With rev-vdW-DF2, we obtain for C6H8O4 in P1 (at 4 GPa) (remark: doubtful) a me* of 2.45 mₑ.
With PET-OMAD-S (machine-learned potential), we obtain for TiZrCN in R3m (-1.6% uniaxial strain along [1-100]) a total energy per atom referenced to zero strain of 3.290 meV/atom and a σ (uniaxial, tension positive) of -6.053 GPa.
With rev-vdW-DF2, we obtain for corrosive sublimate in R-3m (lattice fixed to that of CdCl2) a mean nearest-neighbour distance of 2.692 Å and an avg. NN distance at the Hg site (6 neighbors) of 2.692 Å.
Calculations on Mg4SSe2Te in C222 with DFT (r2SCAN) yield a directionally averaged hole effective mass (harmonic mean) of 1.321 mₑ.